Computed values

Cr<sub>2</sub>O<sub>5</sub>Sr<sub>2</sub> [Pmmm, #47], magnetic ordering: ferromagnetic
functional: r2SCAN
formation energy per atom: -2.6 eV per atom

Co<sub>4</sub>GaMn<sub>3</sub> [P4/mmm, #123]
functional: MACE-MPA-0 (machine-learned potential)
formation energy per atom: -0.2 eV per atom

CuOPbS [P4/nmm, #129]
functional: r²SCAN+rVV10
formation energy per atom: -0.5 eV per atom

Pd<sub>4</sub>RuZn<sub>5</sub> [P4/mmm, #123]
functional: LDA
remark: doubtful: it includes the strain energy of another functional's geometry
formation energy per atom: -0.4 eV per atom